Simulation summary

Calculations on ordered Be-for-Ga substitution (1 per 8 Ga sites) in GaN (P6_3mc) (wurtzite, charge-neutral Ga7BeN8 supercell, space group P3m1, uniaxial tension along [0001], other stress components relaxed) with r2SCAN (remark: not checked against measurements; earlier instabilities weren't tested) yield an ideal tensile strength (ITS, first local maximum in true stress) of 26.0 GPa, an ε_eng at peak tensile stress of 9.4 % and a change in ideal tensile strength relative to the pure host of -24.7 %.

Calculations on Ti (P6_3/mmc) (tensile loading in the [10-10] direction, uniaxial stress state) with RPBE (remark: the same calculation in r2SCAN missed its lab check; in r2SCAN the structure is unstable, or nearly so, even before it's strained; sensitive to the electronic smearing; earlier instabilities weren't tested) yield an ideal tensile strength (ITS, first local maximum in true stress) of 11.2 GPa.

With HSE06 on r2SCAN geometries, we obtain for GaAs (F-43m) (under a constant hydrostatic tension of 2 GPa, in tension along [111], other stresses relaxed, stress and strain counted from the hydrostatic state) (remark: not checked against measurements) an ideal tensile strength estimated at the r2SCAN peak strain of 10.7 GPa.

With r2SCAN, we obtain for Ru (P63/mmc) (under a constant hydrostatic tension of 2 GPa, in tension along [2-1-10], other stresses relaxed, stress and strain counted from the hydrostatic state) (remark: not checked against measurements) an ideal tensile strength (ITS, first local maximum in true stress) of 30.2 GPa and an ε_eng at peak tensile stress of 12.5 %.

Calculations on AlNi (Pm-3m) (uniaxial tension along [111] superimposed on a constant hydrostatic pressure of 4 GPa, other stress components relaxed, stress and strain relative to the hydrostatic state) with RPBE (remark: not checked against measurements; in r2SCAN an instability sets in before the peak) yield an ideal tensile strength (ITS, first local maximum in true stress) of 22.7 GPa and an ε_eng at peak tensile stress of 25 %.

With PBEsol, we obtain for Ir (Fm-3m) (uniaxial tension along [111] superimposed on a constant hydrostatic pressure of 8 GPa, other stress components relaxed, stress and strain relative to the hydrostatic state) (remark: not checked against measurements; in r2SCAN an instability sets in before the peak) an ideal tensile strength (ITS, first local maximum in true stress) of 58.5 GPa and an ε_eng at peak tensile stress of 17.5 %.

Calculations on MoSi2 (I4/mmm) (C11b-type, stress-relaxed [100] tensile test, constant hydrostatic P = 8 GPa, stress and strain referenced to the unstretched crystal at P) with RPBE (remark: not checked against measurements; in r2SCAN an instability sets in before the peak) yield an ideal tensile strength (ITS, first local maximum in true stress) of 38.0 GPa and an ε_eng at peak tensile stress of 15 %.

With PBEsol, we obtain for W (Im-3m) (under a constant hydrostatic pressure of 8 GPa, in tension along [100], other stresses relaxed, stress and strain counted from the hydrostatic state) (remark: not checked against measurements) an ideal tensile strength (ITS, first local maximum in true stress) of 31.6 GPa and an ε_eng at peak tensile stress of 12.5 %.

Calculations on CoSi2 (Fm-3m) (fluorite structure, [100] tension superimposed on a constant hydrostatic tension of 2 GPa, other stress components relaxed, stress and strain relative to the hydrostatic state) with r2SCAN (remark: not checked against measurements; run without spin, though a magnetic state lies lower at the highest stress; in r2SCAN an instability sets in before the peak) yield an ideal tensile strength (ITS, first local maximum in true stress) of 40.5 GPa and an ε_eng at peak tensile stress of 55 %.

With RPBE, we obtain for an ordered alloy with Ge on 1 of 2 Si sites in Si (Fd-3m) (neutral SiGe cell of symmetry F-43m, in tension along [111], other stresses relaxed) (remark: not checked against measurements; earlier instabilities weren't tested) an ideal tensile strength (ITS, first local maximum in true stress) of 14.4 GPa, an ε_eng at peak tensile stress of 17.5 % and a change in ideal tensile strength relative to the pure host of -21.4 %.

With RPBE, we obtain for TaLiO3 (R3c) (LiNbO3-type, uniaxial tension along [10-1-1], other stress components relaxed) (remark: the same calculation in r2SCAN missed its lab check) an ideal tensile strength (ITS, first local maximum in true stress) of 5.30 GPa.

With RPBE, we obtain for Cu (Fm-3m) (in tension along [210], other stresses relaxed) (remark: the same calculation in r2SCAN missed its lab check) an ideal tensile strength (ITS, first local maximum in true stress) of 4.94 GPa.

Calculations on Ge (Fd-3m) (tensile loading in the [210] direction, uniaxial stress state) with PBEsol (remark: the same calculation in r2SCAN missed its lab check) yield an ideal tensile strength (ITS, first local maximum in true stress) of 11.5 GPa.

Calculations on Ga2O3 (C2/m) (β-Ga2O3 structure, b < c < a, β = 104°, uniaxial tensile stress along [10-1]) with HSE06 on r2SCAN geometries (remark: the same calculation in r2SCAN missed its lab check; in r2SCAN an instability sets in before the peak) yield an ideal tensile strength estimated at the r2SCAN peak strain of 14.2 GPa.

Calculations on SiC (P63mc) (4H polytype, in tension along [0001], other stresses relaxed) with HSE06 on r2SCAN geometries (remark: the same calculation in r2SCAN missed its lab check) yield an ideal tensile strength estimated at the r2SCAN peak strain of 51.2 GPa.

With RPBE, we obtain for TiN (Fm-3m) (tensile loading in the [221] direction, uniaxial stress state) (remark: the same calculation in r2SCAN missed its lab check; in r2SCAN an instability sets in before the peak) an ideal tensile strength (ITS, first local maximum in true stress) of 51.7 GPa.

With HSE06 on r2SCAN geometries, we obtain for CaF2 (Fm-3m) (fluorite-type structure, in tension along [111], other stresses relaxed) (remark: the same calculation in r2SCAN missed its lab check; in r2SCAN an instability sets in before the peak) an ideal tensile strength estimated at the r2SCAN peak strain of 5.56 GPa.

With RPBE, we obtain for IrO2 (P4_2/mnm) (rutile-type structure, in tension along [100], other stresses relaxed) (remark: the same calculation in r2SCAN missed its lab check) an ideal tensile strength (ITS, first local maximum in true stress) of 41.7 GPa.

With RPBE, we obtain for Al3Nb (I4/mmm) (D022 structure, in tension along [110], other stresses relaxed) (remark: the same calculation in r2SCAN missed its lab check) an ideal tensile strength (ITS, first local maximum in true stress) of 23.2 GPa.

Calculations on the Σ7 (321)[-111] symmetric tilt grain boundary in bcc Mo (bicrystal model of 30 sites under tension normal to the boundary plane, in-plane strain held at zero, 0 K, min. width 2.7 Å, boundary-to-boundary distance 13 Å, 450 eV basis cutoff) with PBEsol (remark: not checked against measurements; usually a few % past an instability) yield a theoretical tensile strength from the maximum of the normal stress–strain curve of 26.1 GPa.

With RPBE, we obtain for GeTe (R3m) (polar rhombohedral structure, in tension along [0001], other stresses relaxed) (remark: the same calculation in r2SCAN missed its lab check; the functionals may not fail in the same way) an ideal tensile strength (ITS, first local maximum in true stress) of 0.67 GPa.

With r2SCAN, we obtain for Co (P6_3/mmc) (tensile axis [2-1-10], superimposed isotropic tension held at 2 GPa, remaining stresses relaxed, with the hydrostatically expanded crystal as the stress and strain reference) (remark: not checked against measurements; the functionals may not fail in the same way) an ideal tensile strength (ITS, first local maximum in true stress) of 2.93 GPa and an ε_eng at peak tensile stress of 2.8 %.

With HSE06 on r2SCAN geometries, we obtain for SiO2 (P3_121) (α-quartz type, under purely uniaxial tensile stress along [2-1-13]) (remark: the same calculation in r2SCAN missed its lab check; the indices depend on the axes' setting, which may be turned 180° about c from the usual one) an ideal tensile strength estimated at the r2SCAN peak strain of 54.9 GPa.

Calculations on AlAs (F-43m) (tensile loading in the [111] direction, uniaxial stress state) with r2SCAN (remark: this method missed its lab check) yield an ideal tensile strength (ITS, first local maximum in true stress) of 15.1 GPa and an ideal strength normalized by Young's modulus of 0.108.